We ran LDA on r²SCAN+rVV10 geometries on a substrate-free HfO₂ film 6 cation layers thick, cut parallel to the (001) plane of the monoclinic P21/c crystal (H₂O uptake: 2 per 26 Å² per face) (remark: not checked against measurements) and found that its relative energy ΔE taking the bulk m-phase (P21/c) and isolated H₂O at 0 K as zero is -111.5 meV per cation.
We ran r²SCAN+rVV10 on a free-standing Hf₀.₅Zr₀.₅O₂ slab (parent phase: non-polar orthorhombic Pbcn, orientation: (001), cation layers: 6) (indices based on a 5.0 × 5.7 × 5.2 Å unit cell, layered Hf/Zr ordering, 1 adsorbed H₂O per face, 28 Å² surface cell) (remark: not checked against measurements) and found that its relative energy ΔE taking the bulk m-phase (P21/c) and isolated H₂O at 0 K as zero is 378.0 meV per cation and its ΔE_bulk of the parent phase relative to the m-phase (P21/c) is 131.8 meV per cation.